Task: estimate the hybrid DFT (HSE06) result for cubic rubidium potassium cadmium telluride RbKCdTe in F4̄3m.
Answer: electron effective mass m* 0.35 m_0

Q: What does DFT (r2SCAN) give for Sr4TeSe3 in Imma?
A: The electron effective mass m* is 0.38 m_0.

Task: estimate the hybrid DFT (HSE06) result for orthorhombic barium strontium rhodium hydride BaSrRhH₅ in Imm2 (+2.4% uniaxial deformation along [100]).
Answer: electron effective mass m* 0.64 m_0

Q: What does hybrid DFT (HSE06) give for triclinic SiO₂ in P1 (+1% uniaxial deformation along [100])?
A: The electron effective mass m* is 0.58 m_0.
In experiments on SiO2 (amorphous), the electron mass is 0.5 m_e (film, tunnelling effective mass, thermally grown thin oxide, Fowler-Nordheim tunnelling).

Q: What does DFT-LDA give for monoclinic C₇H₆N₂ in P2₁ (at 0.5 GPa) (remark: doubtful)?
A: The electron effective mass m* is 3.12 m_0.

Q: What does hybrid DFT (HSE06) give for tetragonal potassium tin bromide K₂SnBr₆ in I4/m?
A: The electron effective mass m* is 0.52 m_0.

Task: estimate the BEEF-vdW result for trigonal lanthanum yttrium lutetium oxide La₃Y₂LuO₉ in P3m1.
Answer: electron effective mass m* 2.57 m_0

Q: What does DFT-LDA give for orthorhombic ordered SnS₀.₅Se₀.₅ in Pmc2₁?
A: The electron effective mass m* is 0.23 m_0.

Task: estimate the hybrid DFT (HSE06) result for hexagonal tin zinc telluride SnZnTe₂ in P6₃mc.
Answer: electron effective mass m* 0.28 m_0

Task: estimate the DFT-LDA result for tetragonal CsHI₂ in I4/mcm (-0.5% uniaxial deformation along [100]).
Answer: electron effective mass m* 0.70 m_0

Task: estimate the hybrid DFT (HSE06) result for trigonal bismuth selenide Bi₂Se₃ in P31c ((101̄0) in-plane biaxial strain of +2%, no out-of-plane cell relaxation).
Answer: electron effective mass m* 0.27 m_0
As measured, unstrained Bi2Se3 (trigonal, R-3m) has an electron mass of 0.15 m_e (density-of-states).

Task: estimate the DFT (r2SCAN) result for orthorhombic Li₃PSe₄ in Pmn2₁ (-2.4% equibiaxial strain in (010)) (remark: doubtful).
Answer: electron effective mass m* 0.87 m_0